In2AlNSb2 (P3m1), neutral In vacancy defect (v_In) (4-fold site), 24-site supercell, all Δμ = 0 relative to the elemental phases / LAK (remark: doubtful: it includes the strain energy of another functional's geometry) / defect formation energy 0.18 eV